{"formula": "VTaC2", "sg": "P3, no. 143", "case": "Mo_Ta center (site 3 of 3), 1/9 substitution", "xc": "HSE", "density of states within about 0.4 eV of the Fermi level [states/eV per atom]": 0.345}
{"formula": "Cu3Sc2AlSiSe8", "sg": "P-4, no. 81", "xc": "AM05", "remark": "doubtful: it includes the strain energy of another functional's geometry", "formation energy [eV/atom]": -0.7}
{"formula": "L12 TiAl3", "case": "Ta_Ti center, 1/8 substitution", "xc": "r²SCAN", "remark": "doubtful", "substitution energy [eV]": 0.8}
{"formula": "La2RhSi3", "sg": "P6/mmm", "case": "neutral N interstitial, 24-atom cell, from the pure elements", "xc": "r²SCAN", "formation energy [eV]": -0.1}
{"formula": "AuAl", "sg": "Pnma, no. 62", "case": "Fe_Au center, doped with 25% iron", "xc": "r²SCAN", "density of states within about 0.4 eV of the Fermi level [states/eV per atom]": 0.322, "spin polarisation near the Fermi level [%]": -34.10, "net spin moment of the cell [μB]": 1.888, "largest spin moment on one atom [μB]": 2.333}
{"formula": "NbCr4Ga", "sg": "F-43m", "case": "Sn substituting for Ga, 1 in 4", "xc": "HISS", "density of states within about 0.4 eV of the Fermi level [states/eV per atom]": 0.354}
{"formula": "FePtCu", "sg": "Imm2, no. 44", "case": "(110)-oriented surface, t_film = 8.6 Å", "xc": "HSE", "magnetic moment [μB/atom]": 1.2}
{"formula": "Ba2Ta5O9", "sg": "P4/mmm, no. 123", "case": "S_O center (site 1 of 4), 1/18 substitution", "xc": "GGA-PBEsol", "density of states within about 0.4 eV of the Fermi level [states/eV per atom]": 0.212}